DFT results

When Co(i) in tetragonal Hf3GeO8 (I-42m, tetragonal) is calculated with r2SCAN, against HSE06's band edges, the donor depth below Ec is 1.78 eV, the EA − EV is 4.65 eV and the deepest defect level measured from the nearest band edge is 3.09 eV.
When Cr(Ga) in tetragonal Ga2SiS (I-42d, tetragonal) is calculated with r2SCAN, against HSE06's band edges, the donor depth below Ec is 1.82 eV, the EA − EV is 1.24 eV and the deepest defect level measured from the nearest band edge is 0.87 eV.
When interstitial Cl in Cd2Ge2AsP3 (C2) is calculated with r2SCAN, against HSE06's band edges, the donor depth below Ec is 0.17 eV, the EA − EV is 1.25 eV and the deepest defect level measured from the nearest band edge is 0.17 eV.
We ran a hydrogen-like model (on r2SCAN+rVV10's band mass) on Cu(i) in wurtzite-stannite Ag2HgSnS4 (remark: a hydrogen-like estimate) and found that its donor depth below Ec is 0.01 eV and its deepest defect level measured from the nearest band edge is 0.01 eV.
When Br(i) in tetragonal CuCd2GaSe4 (I-42m, tetragonal) is calculated with r2SCAN+rVV10, against HSE06's band edges, the donor depth below Ec is 0.54 eV, the EA − EV is 1.14 eV and the deepest defect level measured from the nearest band edge is 0.54 eV.
When Br(i) in cubic LaY3O6 (Ia-3, cubic) is calculated with r2SCAN, against HSE06's band edges, the donor depth below Ec is 3.55 eV, the EA − EV is 1.92 eV and the deepest defect level measured from the nearest band edge is 1.92 eV.
We ran r2SCAN+rVV10, against HSE06's band edges on Ti(In) in cubic InAl3Sb4 (P-43m, cubic) and found that its donor depth below Ec is 1.14 eV, its EA − EV is 0.95 eV and its deepest defect level measured from the nearest band edge is 0.56 eV.
We ran r2SCAN+rVV10, against HSE06's band edges on Tl(Cd) in orthorhombic Mg2CdSeS2 (Cmc21, orthorhombic) and found that its donor depth below Ec is 1.42 eV, its EA − EV is 2.34 eV and its deepest defect level measured from the nearest band edge is 1.42 eV.
We ran r2SCAN, against HSE06's band edges on Cr(Al) in zinc-blende AlP (F-43m, cubic) and found that its donor depth below Ec is 1.42 eV, its EA − EV is 1.68 eV, its deepest defect level measured from the nearest band edge is 0.87 eV, its defect PL peak position is 1.15 eV and its classical capture barrier height in the configuration coordinate diagram is 1.18 eV.
We ran r2SCAN+rVV10, against HSE06's band edges on Ni(i) in wurtzite InSb (P63mc, hexagonal) and found that its donor depth below Ec is 0.18 eV and its deepest defect level measured from the nearest band edge is 0.18 eV.
When interstitial S in Sr3MoO6 (R-3) is calculated with r2SCAN, against HSE06's band edges, the donor depth below Ec is 1.44 eV and the deepest defect level measured from the nearest band edge is 1.73 eV.
We ran a hydrogen-like model (on r2SCAN+rVV10's band mass) on Mg(i) in rhombohedral BiSbTe3 (R3m, rhombohedral) (remark: a hydrogen-like estimate) and found that its donor depth below Ec is 0.00 eV and its deepest defect level measured from the nearest band edge is 0.00 eV.
We ran r2SCAN+rVV10, against HSE06's band edges on Ni(As) in hatchite (TlAgPbAs2S5) and found that its donor depth below Ec is 1.71 eV, its EA − EV is 0.75 eV and its deepest defect level measured from the nearest band edge is 0.75 eV.
When W(Ge) in β-GeS2 is calculated with r2SCAN+rVV10, against HSE06's band edges, the donor depth below Ec is 1.84 eV, the EA − EV is 2.42 eV and the deepest defect level measured from the nearest band edge is 1.63 eV.
When F(i) in tetragonal AgHg2GaS4 (I-42m, tetragonal) is calculated with r2SCAN, against HSE06's band edges, the donor depth below Ec is 0.39 eV, the EA − EV is 0.80 eV and the deepest defect level measured from the nearest band edge is 0.39 eV.
When N(i) in rhombohedral GaAl7O12 (R-3, rhombohedral) is calculated with r2SCAN, against HSE06's band edges, the donor depth below Ec is 4.83 eV, the EA − EV is 3.84 eV and the deepest defect level measured from the nearest band edge is 3.56 eV.
We ran r2SCAN+rVV10, against HSE06's band edges on P(i) in monoclinic Ag2In2Te3Se (C2, monoclinic) and found that its donor depth below Ec is 0.85 eV, its EA − EV is 0.81 eV and its deepest defect level measured from the nearest band edge is 0.14 eV.
We ran r2SCAN, against HSE06's band edges on interstitial F in Cd2GeAs4 (Pnma) and found that its donor depth below Ec is 0.65 eV.
We ran r2SCAN, against HSE06's band edges on Cr(Al) in cubic InAl3As4 (P-43m, cubic) and found that its donor depth below Ec is 1.80 eV, its EA − EV is 1.20 eV and its deepest defect level measured from the nearest band edge is 0.98 eV.
When Al(i) in orthorhombic Sr2GeO4 (Pna21, orthorhombic) is calculated with r2SCAN, against HSE06's band edges, the donor depth below Ec is 1.22 eV, the EA − EV is 4.25 eV and the deepest defect level measured from the nearest band edge is 2.24 eV.
We ran r2SCAN, against HSE06's band edges on interstitial F in fergusonite LuNbO4 (C2/c) and found that its donor depth below Ec is 3.31 eV, its deepest defect level measured from the nearest band edge is 1.92 eV and its EA − EV is 1.92 eV.
We ran a hydrogen-like model (on r2SCAN+rVV10's band mass) on interstitial Na in Ag2CdGeTe3Se (Cm) (remark: a hydrogen-like estimate) and found that its donor depth below Ec is 0.01 eV and its deepest defect level measured from the nearest band edge is 0.01 eV.
When Ge on S's site in MgBe2S3 (Cc) is calculated with r2SCAN, against HSE06's band edges, the donor depth below Ec is 2.24 eV, the EA − EV is 2.68 eV and the deepest defect level measured from the nearest band edge is 1.87 eV.
When Cu(i) in monoclinic GeP is calculated with r2SCAN+rVV10, against HSE06's band edges, the donor depth below Ec is 0.29 eV and the deepest defect level measured from the nearest band edge is 0.29 eV.
When Sn on Sc's site in Ba5Sc6O14 (Cmc21) is calculated with r2SCAN, against HSE06's band edges, the donor depth below Ec is 2.11 eV, the EA − EV is 2.96 eV and the deepest defect level measured from the nearest band edge is 2.11 eV.
When interstitial H in In2Si2O7 (C2/m) is calculated with r2SCAN, against HSE06's band edges, the donor depth below Ec is 0.34 eV, the deepest defect level measured from the nearest band edge is 0.34 eV and the E_f(H_i⁺) at the VBM referenced to H2(g) is -2.17 eV.
We ran r2SCAN, against HSE06's band edges on F(i) in rhombohedral BaCa6O(PO4)4 (R-3m, rhombohedral) and found that its donor depth below Ec is 4.89 eV, its EA − EV is 1.57 eV and its deepest defect level measured from the nearest band edge is 1.57 eV.
We ran r2SCAN, against HSE06's band edges on S(i) in triclinic HfTiO4 (P-1, triclinic) and found that its donor depth below Ec is 2.32 eV, its EA − EV is 3.46 eV and its deepest defect level measured from the nearest band edge is 2.44 eV.
We ran r2SCAN, against HSE06's band edges on Cu(i) in rhombohedral Sr6CaSn(BO3)6 (R-3, rhombohedral) and found that its donor depth below Ec is 2.09 eV, its deepest defect level measured from the nearest band edge is 2.09 eV and its EA − EV is 3.79 eV.
We ran r2SCAN, against HSE06's band edges on Zn(As) in tetragonal MgAs2 (I4122, tetragonal) and found that its donor depth below Ec is 0.28 eV, its EA − EV is 1.45 eV, its deepest defect level measured from the nearest band edge is 0.28 eV, its defect PL peak position is 0.69 eV and its classical capture barrier height in the configuration coordinate diagram is 0.23 eV.
When S(i) in orthorhombic Ba4Ti3O10 (Fmm2, orthorhombic) is calculated with r2SCAN, against HSE06's band edges, the donor depth below Ec is 2.32 eV and the deepest defect level measured from the nearest band edge is 1.52 eV.
We ran r2SCAN, against HSE06's band edges on Be(B) in β-SiB3 and found that its donor depth below Ec is 1.52 eV, its EA − EV is 1.52 eV and its deepest defect level measured from the nearest band edge is 0.66 eV.